Computed values

Q: What does B3LYP-D4/C-PCM with 12 explicit outer waters give for aqueous [VO(C2H4NO2)(H2O)3]⁺ (octahedral, doublet, ligand bound by 1 amine N and 1 carboxyl O; ligand, in any protonation state: glycinate)?
A: The average V–O bond distance for coordinated carboxy groups is 1.965 angstrom, the average V–N(amine) bond length is 2.119 angstrom, the mean V=O distance is 1.595 angstrom, the mean V–O(aqua) distance is 2.144 angstrom, the number of H-bonds donated to outer-shell waters is 7 and the n$_{HB}$ accepted from outer-shell waters is 4.

Task: estimate the B3LYP-D4/C-PCM with 12 explicit outer waters result for aqueous-phase [VO$_{2}$(C$_{2}$H$_{4}$O$_{2}$)$_{2}$(H$_{2}$O)$_{2}$]+ (octahedral, singlet, ligand bound by 2 carboxyl O, protonated at carboxyl O ×2; ligand, in any protonation state: acetate).
Answer: average V–O bond distance for coordinated carboxy groups 2.330 angstrom, mean V=O distance 1.615 angstrom, mean V–O(aqua) distance 1.979 angstrom, number of H-bonds donated to outer-shell waters 4 and n$_{HB}$ accepted from outer-shell waters 3